DFT results

With AM05, we obtain for PRhS (P213) an onset of strong absorption (10 per μm) of 1.834 eV, a reflectance at 589 nm of 53.50 %, a refractive index at 589 nm of 5.767, an extinction coefficient at 589 nm of 1.954, a refractive index at 193 nm of 1.712 and an extinction coefficient at 193 nm of 2.099.
Calculations on F3O3Tl3W (R3) with DFT (r2SCAN) yield an onset of strong absorption (10 per μm) of 3.957 eV, a reflectance at 589 nm of 13.70 %, a refractive index at 589 nm of 2.175, an extinction coefficient at 589 nm of 0.000, a refractive index at 193 nm of 2.064 and an extinction coefficient at 193 nm of 1.085.
With optB86b-vdW, we obtain for BeHg3S4 (P-43m) an onset of strong absorption (10 per μm) of 1.975 eV, a reflectance at 589 nm of 33.65 %, a refractive index at 589 nm of 3.620, an extinction coefficient at 589 nm of 0.691, a refractive index at 193 nm of 2.071 and an extinction coefficient at 193 nm of 1.413.
Calculations on CrInO8ScW (P3m1) with SCAN yield an onset of strong absorption (10 per μm) of 2.808 eV, a reflectance at 589 nm of 14.77 %, a refractive index at 589 nm of 2.248, an extinction coefficient at 589 nm of 0.000, a refractive index at 193 nm of 2.239 and an extinction coefficient at 193 nm of 1.349.
Calculations on monocalcium aluminate (CaAl2O4) (P21/m) with mBJ yield an onset of strong absorption (10 per μm) of 7.881 eV, a reflectance at 589 nm of 6.119 %, a refractive index at 589 nm of 1.657, an extinction coefficient at 589 nm of 0.000, a refractive index at 193 nm of 1.847 and an extinction coefficient at 193 nm of 0.000. Experimentally, CaAl2O4 (P21/c) has a refractive index of 1.643 (at 589 nm, single value).
With DFT-PBEsol, we obtain for GaLiSSe (I212121) an onset of strong absorption (10 per μm) of 3.196 eV, a reflectance at 589 nm of 21.21 %, a refractive index at 589 nm of 2.707, an extinction coefficient at 589 nm of 0.000, a refractive index at 193 nm of 2.246 and an extinction coefficient at 193 nm of 1.852.
Calculations on Bi2NbO8Ta (P2) with mBJ yield an onset of strong absorption (10 per μm) of 3.697 eV, a reflectance at 589 nm of 16.90 %, a refractive index at 589 nm of 2.396, an extinction coefficient at 589 nm of 0.000, a refractive index at 193 nm of 2.436 and an extinction coefficient at 193 nm of 1.240.
Calculations on BaBrN3 (P21/m) with DFT-PBEsol yield an onset of strong absorption (10 per μm) of 4.386 eV, a reflectance at 589 nm of 13.60 %, a refractive index at 589 nm of 2.168, an extinction coefficient at 589 nm of 0.000, a refractive index at 193 nm of 2.044 and an extinction coefficient at 193 nm of 0.933.
With hybrid DFT (HSE06), we obtain for CdCu2GeS3Se (Cm) an onset of strong absorption (10 per μm) of 2.435 eV, a reflectance at 589 nm of 25.51 %, a refractive index at 589 nm of 3.013, an extinction coefficient at 589 nm of 0.273, a refractive index at 193 nm of 2.633 and an extinction coefficient at 193 nm of 1.567.
Calculations on a S-on-Te substitution in FNa3Te (Pm-3m) (site fraction 1/8) with DFT (r2SCAN) yield an onset of strong absorption (10 per μm) of 4.071 eV, a reflectance at 589 nm of 12.04 %, a refractive index at 589 nm of 2.063 and an extinction coefficient at 589 nm of 0.000.
Calculations on GaInTe3 (Cmc21) with HSEsol yield an onset of strong absorption (10 per μm) of 1.894 eV, a reflectance at 589 nm of 36.76 %, a refractive index at 589 nm of 3.929, an extinction coefficient at 589 nm of 0.745 and a refractive index at 193 nm of 1.400.
With rev-vdW-DF2, we obtain for PdSe3Si (C2/m) an onset of strong absorption (10 per μm) of 1.502 eV, a reflectance at 589 nm of 41.66 %, a refractive index at 589 nm of 4.268, an extinction coefficient at 589 nm of 1.229, a refractive index at 193 nm of 1.892 and an extinction coefficient at 193 nm of 1.869.
With DFT-PBEsol, we obtain for Ca2AgAu3Si2S8 (P2) an onset of strong absorption (10 per μm) of 2.561 eV, a reflectance at 589 nm of 27.20 %, a refractive index at 589 nm of 3.177, an extinction coefficient at 589 nm of 0.095, a refractive index at 193 nm of 2.120 and an extinction coefficient at 193 nm of 1.847.
Calculations on CsTlCdTiO4 (I-4) with BEEF-vdW yield an onset of strong absorption (10 per μm) of 3.273 eV, a reflectance at 589 nm of 14.59 %, a refractive index at 589 nm of 2.236, an extinction coefficient at 589 nm of 0.000, a refractive index at 193 nm of 1.794 and an extinction coefficient at 193 nm of 1.439.
Calculations on orthorhombic-II hafnium oxide with DFT (r2SCAN) yield an onset of strong absorption (10 per μm) of 5.700 eV, a reflectance at 589 nm of 15.80 %, a refractive index at 589 nm of 2.319, an extinction coefficient at 589 nm of 0.000, a refractive index at 193 nm of 3.260 and an extinction coefficient at 193 nm of 0.542. When HfO2 (phase not stated) is measured, the refractive index is 1.95 (infrared).
Calculations on CsLi2Rb3Sb2 (Pm) with DFT (r2SCAN) yield an onset of strong absorption (10 per μm) of 2.094 eV, a reflectance at 589 nm of 30.62 %, a refractive index at 589 nm of 3.402, an extinction coefficient at 589 nm of 0.487, a refractive index at 193 nm of 1.072 and an extinction coefficient at 193 nm of 0.977.
Calculations on AuLa3O6 (P2/m) with hybrid DFT (HSE06) yield an onset of strong absorption (10 per μm) of 4.338 eV, a reflectance at 589 nm of 13.75 %, a refractive index at 589 nm of 2.179, an extinction coefficient at 589 nm of 0.000, a refractive index at 193 nm of 2.758 and an extinction coefficient at 193 nm of 0.720.
Calculations on Cd2Hg2S3Se3Zn2 (Cm) with SOGGA11-X yield an onset of strong absorption (10 per μm) of 3.644 eV, a reflectance at 589 nm of 16.30 %, a refractive index at 589 nm of 2.354, an extinction coefficient at 589 nm of 0.000, a refractive index at 193 nm of 2.398 and an extinction coefficient at 193 nm of 1.046.
With DFT-PBEsol, we obtain for Cu3AgHg2Si2Se4Te4 (C2) an onset of strong absorption (10 per μm) of 1.174 eV, a reflectance at 589 nm of 34.91 %, a refractive index at 589 nm of 3.087, an extinction coefficient at 589 nm of 1.505, a refractive index at 193 nm of 1.646 and an extinction coefficient at 193 nm of 2.123.
With OFR2, we obtain for PtS4Sn (C2/m) an onset of strong absorption (10 per μm) of 1.695 eV, a reflectance at 589 nm of 39.74 %, a refractive index at 589 nm of 3.964, an extinction coefficient at 589 nm of 1.293, a refractive index at 193 nm of 2.039 and an extinction coefficient at 193 nm of 1.990.
Calculations on Al3C6Ga5 (Pm) with r2SCAN0 yield an onset of strong absorption (10 per μm) of 4.371 eV, a reflectance at 589 nm of 22.46 %, a refractive index at 589 nm of 2.802, an extinction coefficient at 589 nm of 0.000, a refractive index at 193 nm of 3.409 and an extinction coefficient at 193 nm of 2.384.
With hybrid DFT (HSE06), we obtain for Ag2Al2SSe3 (C2) an onset of strong absorption (10 per μm) of 4.028 eV, a reflectance at 589 nm of 17.59 %, a refractive index at 589 nm of 2.445, an extinction coefficient at 589 nm of 0.000, a refractive index at 193 nm of 2.513 and an extinction coefficient at 193 nm of 1.523.
Calculations on Ge2Mg2S3Te (Cm) with hybrid DFT (HSE06) yield an onset of strong absorption (10 per μm) of 2.379 eV, a reflectance at 589 nm of 34.88 %, a refractive index at 589 nm of 3.882, an extinction coefficient at 589 nm of 0.102, a refractive index at 193 nm of 1.852 and an extinction coefficient at 193 nm of 2.005.
With mTASK, we obtain for Ba2S6SiSn (C2) an onset of strong absorption (10 per μm) of 4.205 eV, a reflectance at 589 nm of 12.05 %, a refractive index at 589 nm of 2.064, an extinction coefficient at 589 nm of 0.000, a refractive index at 193 nm of 2.540 and an extinction coefficient at 193 nm of 0.858.
Calculations on Mg4ZnSTe2Se2 (P1) with DFT (r2SCAN) yield an onset of strong absorption (10 per μm) of 3.826 eV, a reflectance at 589 nm of 17.17 %, a refractive index at 589 nm of 2.415, an extinction coefficient at 589 nm of 0.000, a refractive index at 193 nm of 2.185 and an extinction coefficient at 193 nm of 1.811.
With hybrid DFT (HSE06), we obtain for In5P3S3 (Pmm2) an onset of strong absorption (10 per μm) of 3.197 eV, a reflectance at 589 nm of 23.20 %, a refractive index at 589 nm of 2.856, an extinction coefficient at 589 nm of 0.078, a refractive index at 193 nm of 1.952 and an extinction coefficient at 193 nm of 2.048.
Calculations on AgO2Sc (C2/m) with BEEF-vdW yield an onset of strong absorption (10 per μm) of 3.129 eV, a reflectance at 589 nm of 19.86 %, a refractive index at 589 nm of 2.608, an extinction coefficient at 589 nm of 0.000, a refractive index at 193 nm of 1.699 and an extinction coefficient at 193 nm of 1.082.
Calculations on AlAsIn2PSb (Pm) with DFT (r2SCAN) yield an onset of strong absorption (10 per μm) of 2.036 eV, a reflectance at 589 nm of 36.28 %, a refractive index at 589 nm of 3.944, an extinction coefficient at 589 nm of 0.562, a refractive index at 193 nm of 1.088 and an extinction coefficient at 193 nm of 2.433.
Calculations on cadmium pyrotantalate (Cd2Ta2O7) (C2/m) with r2SCAN-L yield an onset of strong absorption (10 per μm) of 4.240 eV, a reflectance at 589 nm of 12.02 %, a refractive index at 589 nm of 2.061, an extinction coefficient at 589 nm of 0.000, a refractive index at 193 nm of 2.258 and an extinction coefficient at 193 nm of 0.888.
Calculations on In2LiMg4NaSe8 (Pm) with DFT (r2SCAN) yield an onset of strong absorption (10 per μm) of 3.126 eV, a reflectance at 589 nm of 17.49 %, a refractive index at 589 nm of 2.433, an extinction coefficient at 589 nm of 0.095, a refractive index at 193 nm of 2.230 and an extinction coefficient at 193 nm of 1.636.
Calculations on AlGaInN3 (Cc) with DFT (r2SCAN) yield an onset of strong absorption (10 per μm) of 3.328 eV, a reflectance at 589 nm of 18.97 %, a refractive index at 589 nm of 2.525, a refractive index at 193 nm of 2.466 and an extinction coefficient at 193 nm of 1.236.
With DFT-PBEsol, we obtain for Cu2HfS2Se (P21/m) an onset of strong absorption (10 per μm) of 1.778 eV, a reflectance at 589 nm of 40.71 %, a refractive index at 589 nm of 4.019, an extinction coefficient at 589 nm of 1.387, a refractive index at 193 nm of 2.050 and an extinction coefficient at 193 nm of 1.679.